Simulation summary

the gas-phase dissociative ionization e⁻ + PH2(OtBu) → PH2⁺ + OtBu + 2 e⁻ by r²SCAN-D4//ωB97X-D3(BJ) (remark: not checked against measurements) → reaction threshold energy from thermochemistry at 0 K 13.22 eV
diamond-cubic germanium in Fd$\bar{3}$m, No. 227, V$_\text{Ge}$, total magnetic moment 1 μB for q = -3 and 0 μB for q = -4 by r2SCAN (remark: one charge would lose its carrier to a band; depends on the cell's size) → ΔQ in the one-dimensional configuration coordinate diagram (-3/-4) 1.66 amu^½ Å, maximum displacement of any atom between the q = -3 and q = -4 geometries 0.07 Å
Si dangling bond (backed by three N) near the interface of SiO2 on Si3N4, 2.0 Å into the a-Si$_3$N$_4$ from interface 1 by HSE06 (remark: one site in one model; shallow levels aren't counted) → most stable defect charge state with the Fermi energy at the amorphous Si$_3$N$_4$ valence-band edge 1 e, most stable charge state when E$_F$ lies at the CBM of a-Si$_3$N$_4$ -1 e
bare, unpassivated (110) RuAl, C atom (bonded to 3 H and Zn; one of 2 alike) of intact adsorbed ZnMe2, θ = 1.00 nm⁻² by r²SCAN+rVV10 (remark: at best metastable, as a reacted form is lower) → distance from C to its nearest bonded H neighbour 1.09 Å, longest C–H bond length 1.10 Å, bond distance R(C–Zn) 1.99 Å, height z (z = 0 at the top heavy atom of the adsorbate-free surface) 2.7 Å
bulk NiCl2 in R-3m, etch reaction NiCl2(s) + iPrOH(g) → NiCl(OiPr)(g) + HCl(g) by RPBE//r²SCAN+rVV10 (remark: only r2SCAN+rVV10 has a lab check's verdict) → ΔE$_{rxn}$ per atom removed (overall reaction) 1.40 eV
a free-standing (110) film of 8 cation layers cut from polar orthorhombic (Pca21) Hf0.5Zr0.5O2, polar axis c, Hf and Zr in alternate planes, with 3 × (O replaced by NH) on each face per 37 Å² cell by one-shot HSE06 on r²SCAN+rVV10 orbitals and geometries (remark: this method missed its lab check; sensitive to the arrangement of H; the k-mesh can miss a band edge) → bulk-referenced ionization potential (average of the two surfaces) 6.92 eV
SiH$_3$OCH$_3$* → CH$_3$O* + SiH$_3$* on Si-terminated TaSi$_2$(10$\bar{1}$2) by r²SCAN+rVV10//rev-vdW-DF2 (remark: the same calculation in rev-vdW-DF2 missed its lab check) → forward activation barrier from the adsorbed reactant 0.17 eV, E$_a$,app (from the gas-phase reactant) -1.12 eV
B_Si substitutional defect at the Σ5 (210)[001] symmetric tilt GB in NiSi$_2$ (fluorite), one solute per 1.30 nm² of boundary area by RPBE (remark: not checked against measurements; the solute relaxes over 1 Å off that site) → energy change on moving the solute from a substitutional site in bulk NiSi$_2$ to the most stable segregation site -1.10 eV
gaseous BiMe2, name: dimethylbismuth by ωB97X-D3(BJ) → zero-point vibrational energy 1.948 eV
surface reaction SiH$_4$_ads → SiH$_3$_ads + H_ads on Mo(110) with 8.9 × 10¹⁴ cm⁻² of preadsorbed Cl, A = 1.12 nm² by harmonic transition-state theory on RPBE//rev-vdW-DF2 (remark: the layer rearranges into a higher form than its reference, and a lower one may exist; the barrier may be far too high, as the top wasn't joined to the reactant; getting through the layer probably has a higher barrier; no saddle, as the path falls straight to the products) → log10 of the reverse rate coefficient in s⁻¹ per surface site at 300 °C, for unit coverages of the reacting species 11.9, log10(s$_r$) at 300 °C, with s$_r$ the reactive sticking coefficient without blocking by the layer -15.5
otherwise H-terminated Si(001)-(2×1) with nonrebonded SB steps, reaction SnH4(g) → SnH3* + H* (dissociative adsorption) at two neighbouring atoms of a step's edge (bare Si and bare Si), surface supercell of 4.73 nm² by transition-state theory on r²SCAN+rVV10 (remark: this method missed its lab check on barriers; a barrierless path may exist; a spin crossing wasn't calculated; its electronic state is in doubt) → log10 of the rate in s⁻¹ per unoccupied site for gas-phase reactant at 1 Torr crossing the barrier at 400 °C 4.5, log10 of the rate in s⁻¹ per unoccupied site for gas-phase reactant at 1 Torr crossing the barrier at 600 °C 4.2, log10 of the rate in s⁻¹ per unoccupied site for gas-phase reactant at 1 Torr crossing the barrier at 800 °C 4.2, log10 of the rate in s⁻¹ per unoccupied site for gas-phase reactant at 1 Torr crossing the barrier at 1000 °C 4.1
a-InGaZnO (In:Ga:Zn = 4:2:3), O atom (neighbours Ga at 1.86 Å (which has 4 O), Ga at 1.88 Å (5 O), Zn at 2.04 Å (5 O), Ga at 2.31 Å (5 O)), sample 6, generated by quenching, no defect introduced by LAK ΔSCF on r²SCAN geometries (remark: not checked against measurements; a learned potential made the glass) → O 1s core-level shift (CLS) from the mean O binding energy in the pristine film 0.40 eV